Simulation summary

compound & case & method & remark & result \\
\hline
a-Si3N4 with an areal density of 4.3 per nm² for NH2 and 4.3 per nm² for NH & reaction N-H* + Hf(OtBu)4 → N-Hf(OtBu)3* + tBuOH (Hf(OtBu)4 = tetrakis(tert-butoxo)hafnium), 2.33 nm² supercell & r2SCAN+rVV10 & its edge-sharing tetrahedra may be unusually reactive; one patch of a glass that a learned potential made; the slab has a lower form & Hf–N bond length of the newly formed bond in the product 2.10 Å \\
TiN(111), with a full layer of NH in the places of the next N & reaction N-H* + Hf(NMe2)4 → N-Hf(NMe2)3* + HNMe2 (Hf(NMe2)4 = tetrakis(dimethylamido)hafnium), 0.93 nm² cell & r2SCAN+rVV10 & includes a surface proton's move & Hf–N bond length of the newly formed bond in the product 2.37 Å \\
amorphous HfO2 with 6.7 OH/nm² & reaction OH* + triazole → C2H2N3* + H2O (triazole = 1,2,4-triazole), 1.19 nm² supercell & r2SCAN+rVV10 & one patch of a glass that a learned potential made & Hf–N bond length of the newly formed bond in the product 2.24 Å \\
AlN(0001) with every outermost Al atom capped, 75% by NH2 and 25% by NH3 & reaction N-H* + HfCpCl3 → N-Hf(C5H5)Cl2* + HCl (HfCpCl3 = trichloro(cyclopentadienyl)hafnium), 1.00 nm² supercell & r2SCAN+rVV10 & the polar slab has an unscreened field & Hf–N bond length of the newly formed bond in the product 2.10 Å \\
clean GaN(10-10) & reaction Hf(NMe2)4 → Hf(NMe2)3* + NMe2* (dissociative adsorption), 0.99 nm² surface cell & r2SCAN+rVV10 & other bonds change too & length of the newly formed Hf-N bond in the product 2.14 Å; length of the newly formed N-Ga bond in the product 2.18 Å \\